{"formula": "TiAl2Si", "sg": "I4/mmm", "xc": "r2SCAN meta-GGA", "ΔHf [eV atom⁻¹]": -0.33}
{"formula": "BiThO3(IO3)", "sg": "P2_1/c", "xc": "r2SCAN+D4", "ΔHf [eV atom⁻¹]": -1.96}
{"formula": "NaCaBe2As4", "sg": "P4mm", "xc": "r2SCAN+rVV10", "ΔHf [eV atom⁻¹]": -0.56}
{"formula": "Hg2BOF3", "sg": "Pm", "xc": "r2SCAN+rVV10", "ΔHf [eV atom⁻¹]": -1.99}
{"formula": "CdZnBe2Te4", "sg": "I-4", "xc": "vdW-DF3-opt2", "ΔHf [eV atom⁻¹]": -0.36}
{"formula": "LiNbB4", "sg": "Pmmm", "xc": "DFT (PBE)", "ΔHf [eV atom⁻¹]": -0.45}
{"formula": "HfZr2Ti", "sg": "P-6m2", "xc": "DFT (PBE)", "ΔHf [eV atom⁻¹]": 0.04}
{"formula": "Mg2RhH7", "sg": "Fm-3m", "xc": "r2SCAN meta-GGA", "ΔHf [eV atom⁻¹]": -0.17}